According to HSE06@PBE, tetragonal SrAl2HfO6 (P4/mmm) (pressurized to 10 GPa) has a calculated bandgap energy of 4.0 eV.